zinc-blende GaAs, hydrogen interstitial paired with the arsenic vacancy, charge +1, spin 1/2, about Cs symmetry, nucleus: As with 4 Ga at 2.45 Å, 6.22 Å from the atom with the most spin by DD-PBE0 on HSE06 geometries (remark: this charge is never the stable one; rough, as it's sensitive to the k-mesh) => quadrupole coupling eQVzz/h of ⁷⁵As 8.09 MHz
Si-O bond breaking by HCl(aq) in SiO2 modeled as a Si(OH)3-OSi(OH)3 cluster, 3 further explicit waters, etchant at 1 mol/L, its parts already together, associative path by B3LYP-D4/C-PCM (remark: this method missed its lab check) => Gibbs energy rise at 25 °C (between the two points that set ωB97M-V's barrier) 102.6 kJ/mol
second transition state in the aqueous cleavage of the Si-N bond of Si(OH)2-NH in the ring Si(OH)2NH(SiH2NH)3 (a cluster model of silicon nitride) by HF2⁻, 3 further explicit waters, etchant at 1 mol/L, associative path; at this point: 2 H transfers by B3LYP-D4/C-PCM => Si-N distance (bond to the leaving group) 1.730 Å, magnitude of the imaginary frequency 963 cm-1
gaseous Hf(N(CH3)2)3Cl by ωB97X-D3(BJ) => dipole moment 3.08 D
Os [P63/mmc], freestanding 0.41-nm-thick (11-20)-oriented thin film, 3 atomic layers by r2SCAN (remark: magnetic here, unlike the bulk, perhaps spuriously) => relaxed interlayer spacing (layers 1 and 2 from the top) 1.248 Å, relaxed interlayer spacing (layers 2 and 3 from the top) 1.248 Å
self-standing TiO2(100) film of 6 cationic layers derived from the bulk brookite structure, indexed on a 9.2 × 5.4 × 5.1 Å cell, with 3 H2O taken up on each face per 28 Å² cell by HSE06 on r2SCAN+rVV10 geometries (remark: not checked against measurements; these methods wrongly put other TiO2 phases below rutile) => energy relative to the bulk rutile (P42/mnm) phase and free H2O at 0 K -162.0 meV per cation, energy of the crystal that it was cut from relative to the bulk rutile (P42/mnm) phase -41.7 meV per cation
amorphous oxide with a metal composition of In:Ga:Zn = 1:2:1, O atom (bonded to 1 In and 2 Ga; 3.51 Å from the defect) at an O vacancy holding one H (charge -1; as H on metal; the missing O was bonded to 1 In and 2 Ga; nearest metals Ga at 1.9 Å, In at 2.5 Å, Ga at 2.7 Å, In at 3.0 Å and In at 3.6 Å) by r2SCAN (remark: such values missed their lab check; a learned potential made the glass; metals trap two of the electrons, and in HSE06 such forms are almost never as stable as charge +1; includes a lasting rearrangement of the glass) => quadrupole coupling C_Q of ¹⁷O 5.69 MHz, field-gradient asymmetry η 0.13
single gas-phase pair of neutral N and Rh atoms, lowest electronic state found, classical scattering by the repulsive part of the potential, by centre-of-mass energy by scalar-relativistic r2SCAN (remark: not checked against measurements) => momentum-transfer cross section (at 100 eV) 2.36 Å², momentum-transfer cross section (at 300 eV) 1.49 Å², momentum-transfer cross section (at 1000 eV) 0.761 Å², momentum-transfer cross section (at 3000 eV) 0.340 Å²
intermediate in the aqueous cleavage of the Si-N bond of Si(NH2)3-NH2 (a cluster model of silicon nitride) by H2SO4, 3 further explicit waters, etchant at 1 mol/L, its parts already together, associative path; at this point: adduct by B3LYP-D4/C-PCM => Si-N distance (bond to the leaving group) 1.965 Å, Si-O distance (new bond) 1.718 Å, angle between the new bond and the bond to the leaving group 87 degrees
methylated a-SiO2 slab modeling SiOCH, bearing 2.8 Si-CH3 groups and 1.4 OH groups per nm², H2 adsorbed on a full inhibitor layer of (diethylamino)trimethylsilane (bound by SiMe3(NEt2) + H* → SiC3H9* + C4H11N; 0.7 per nm²), 1.45 nm² cell, gas at 10 Pa by transition-state theory on rev-vdW-DF2//r2SCAN+rVV10 (remark: r2SCAN+rVV10 missed its lab check on layers' densities and losses; one patch of a glass that a learned potential made; the slab may have a lower form) => log10 of the equilibrium fractional coverage by the intact molecule, ignoring reactions (250 °C) -7.7
amorphous oxide with a metal composition of In:Ga:Zn = 5:1:3, O atom (bonded to 3 In and 1 Ga; 3.72 Å from the defect) at interstitial H (charge +1; as a hydroxyl; nearest metals Zn at 2.4 Å, In at 2.5 Å, In at 2.8 Å, In at 3.0 Å and In at 3.1 Å) by HSE06 on r2SCAN geometries (remark: such values missed their lab check; a learned potential made the glass; the sign means little, as η is near 1) => quadrupole coupling C_Q of ¹⁷O -2.71 MHz
an adlayer of CH3O on Si-terminated NiSi2(111), 1.15 nm² cell by rev-vdW-DF2 (remark: not checked against measurements; the surface itself rearranges; at best metastable in rev-vdW-DF2; may be far too high, as forms that rebuild the surface were set aside) => mean formation energy per adsorbate (12.2 per nm², against CH4(g), H2O(g) and H2(g)) 0.78 eV